Formula & Space group & System & Theory & Remark & Highest phonon wavenumber at q = 0 (without LO–TO splitting) [cm-1] \\
\hline
rhombohedral ordered Ga0.5Al0.5P & R3m & -0.75% biaxial strain in the (0001) plane & PET-OMAD-S (machine-learned potential) & without LO-TO splitting & 438 \\
triclinic Sn4S7O & P1 & - & DFT (PBEsol) & without LO-TO splitting & 691 \\
trigonal Li3CuAg2At6 & P31m & - & PET-MAD-S 1.6 (machine-learned potential) & without LO-TO splitting & 275 \\
stannite Cu2MnSnSe4 & - & -1% biaxial strain in the (001) plane & DFT (PBEsol) & without LO-TO splitting & 242 \\
Cs3OI & Pm-3m & - & N12 & without LO-TO splitting & 87 \\
Ge2MgSe2Te & Immm & - & DFT (PBEsol) & without LO-TO splitting & 255 \\
orthorhombic CdHg3STe3 & Amm2 & +1.6% biaxial strain in the (001) plane, other dimensions held & GAM & without LO-TO splitting & 169 \\
rhombohedral VAlO2 & R-3m & - & DFT-LDA & without LO-TO splitting & 671 \\
hexagonal TaPdSi & P-62m & - & DFT (PBEsol) & without LO-TO splitting & 390 \\
orthorhombic Zn3Se2Te & Imm2 & - & WC & without LO-TO splitting & 244 \\
tetragonal AgZnSbO4 & I-4 & - & MACE-MPA-0 (machine-learned potential) & without LO-TO splitting & 708 \\
BaFBr & P-6m2 & - & r2SCAN meta-GGA & without LO-TO splitting & 260 \\